DFT results

Q: What does r²SCAN give for the neutral iron vacancy in Fe₂ZnGa (space group P4/mmm) (32 atoms per supercell)?
A: The mean outward relaxation of the nearest neighbours around the defect is -0.020 Å and the maximum change in position of a host atom is 0.046 Å.

Task: estimate the r²SCAN result for a neutral P vacancy (site 1 of 3) in In2Ga3P5 (space group C2) (30-atom cell).
Answer: mean outward relaxation of the nearest neighbours around the defect -0.181 Å and maximum change in position of a host atom 0.712 Å

Q: What does r²SCAN give for the neutral scandium vacancy (site 1 of 3) in Sc₅SbBi₄ (space group Immm) (30 atoms per supercell)?
A: The mean outward relaxation of the nearest neighbours around the defect is -0.030 Å and the maximum change in position of a host atom is 0.064 Å.

Task: estimate the r²SCAN result for the neutral iron vacancy in FeNbF₆ (space group Fm3̄m) (32 atoms per supercell).
Answer: mean outward relaxation of the nearest neighbours around the defect 0.129 Å and maximum change in position of a host atom 0.129 Å

Task: estimate the r²SCAN result for the neutral indium vacancy (4-fold site) in CuBiIn₄Se₈ (space group R3m) (28 atoms per supercell).
Answer: mean outward relaxation of the nearest neighbours around the defect -0.048 Å and maximum change in position of a host atom 0.259 Å

Q: What does r²SCAN give for the neutral magnesium vacancy in MgZnSSe (space group P6₃mc) (32 atoms per supercell)?
A: The mean outward relaxation of the nearest neighbours around the defect is -0.003 Å and the maximum change in position of a host atom is 0.106 Å.

Q: What does r²SCAN give for a neutral beryllium antisite on the silicon site in melilite-type Be₂Y₂SiO₇ (48 atoms per supercell)?
A: The mean outward relaxation of the nearest neighbours around the defect is -0.010 Å and the maximum change in position of a host atom is 0.049 Å.

Q: What does r²SCAN give for a neutral V vacancy in ZrV4Mo (space group F-43m) (24-atom cell) (remark: doubtful: the result may have an error that comes from the set-up or the analysis)?
A: The mean outward relaxation of the nearest neighbours around the defect is -0.145 Å.

Task: estimate the r²SCAN result for the neutral platinum vacancy (site 3 of 4) in Mg₂Pt₉Ga (space group P4/mmm) (24 atoms per supercell).
Answer: mean outward relaxation of the nearest neighbours around the defect -0.015 Å and maximum change in position of a host atom 0.030 Å

Q: What does r²SCAN give for the neutral scandium vacancy in ScRhCu₂ (space group P4/mmm) (32 atoms per supercell)?
A: The mean outward relaxation of the nearest neighbours around the defect is -0.079 Å and the maximum change in position of a host atom is 0.082 Å.

Q: What does HSE give for the neutral oxygen vacancy in CsGeO₆I (space group P312) (27 atoms per supercell)?
A: The mean outward relaxation of the nearest neighbours around the defect is 0.109 Å and the maximum change in position of a host atom is 0.434 Å.

Q: What does r²SCAN give for a neutral Br vacancy in FrSnBr3 (space group Pm-3m) (35-atom cell)?
A: The mean outward relaxation of the nearest neighbours around the defect is -0.214 Å and the maximum change in position of a host atom is 0.430 Å.

Task: estimate the r²SCAN result for a neutral In vacancy in La3Pt2NiIn3 (space group P31m) (27-atom cell).
Answer: mean outward relaxation of the nearest neighbours around the defect 0.018 Å and maximum change in position of a host atom 0.195 Å

Q: What does GGA-PBEsol give for the neutral gadolinium vacancy (site 2 of 2) in Gd₂ZnO₄ (space group C2/m) (28 atoms per supercell)?
A: The mean outward relaxation of the nearest neighbours around the defect is 0.192 Å and the maximum change in position of a host atom is 0.554 Å.

Task: estimate the r²SCAN result for the neutral silicon vacancy in MgY₂SiO₆ (space group R3̄) (40 atoms per supercell).
Answer: mean outward relaxation of the nearest neighbours around the defect 0.134 Å and maximum change in position of a host atom 0.460 Å

Task: estimate the r²SCAN result for the neutral molybdenum vacancy (site 2 of 5) in WMo₁₄Al (space group P4/mmm) (32 atoms per supercell).
Answer: mean outward relaxation of the nearest neighbours around the defect -0.023 Å and maximum change in position of a host atom 0.031 Å

Task: estimate the GGA-PBEsol result for the neutral lead vacancy in K₄PbF₆ (space group R3̄c) (44 atoms per supercell).
Answer: mean outward relaxation of the nearest neighbours around the defect 0.155 Å and maximum change in position of a host atom 0.670 Å

Q: What does r²SCAN+D3(BJ) give for the neutral hafnium vacancy (site 3 of 4) in Hf₂Se₃Te (space group P3m1) (36 atoms per supercell)?
A: The mean outward relaxation of the nearest neighbours around the defect is 0.385 Å and the maximum change in position of a host atom is 0.902 Å.

Q: What does r²SCAN give for the neutral arsenic vacancy (4-fold site) in LaCuCdAs₂ (space group P3m1) (45 atoms per supercell)?
A: The mean outward relaxation of the nearest neighbours around the defect is 0.053 Å and the maximum change in position of a host atom is 1.222 Å.

Task: estimate the r²SCAN result for a neutral lanthanum antisite on the platinum site (site 2 of 5) in La₂Pt₈P (space group Cm) (33 atoms per supercell) (remark: doubtful: the result may have an error that comes from the set-up or the analysis).
Answer: mean outward relaxation of the nearest neighbours around the defect 0.306 Å

Task: estimate the r²SCAN result for the neutral lead vacancy (site 1 of 2) in Pb₄SnTe₅ (space group Immm) (30 atoms per supercell).
Answer: mean outward relaxation of the nearest neighbours around the defect 0.003 Å and maximum change in position of a host atom 0.133 Å

Task: estimate the r²SCAN result for the neutral zirconium vacancy in ZrAuGe₂ (space group P4/mmm) (32 atoms per supercell).
Answer: mean outward relaxation of the nearest neighbours around the defect -0.130 Å and maximum change in position of a host atom 0.158 Å

Task: estimate the r²SCAN result for the neutral gold vacancy (site 3 of 3) in Au₅Ag₆Cu (space group Immm) (36 atoms per supercell).
Answer: mean outward relaxation of the nearest neighbours around the defect -0.035 Å and maximum change in position of a host atom 0.125 Å

Task: estimate the HSE result for the neutral tellurium vacancy in RbLiTe (space group P4/nmm) (48 atoms per supercell).
Answer: mean outward relaxation of the nearest neighbours around the defect 0.017 Å and maximum change in position of a host atom 0.034 Å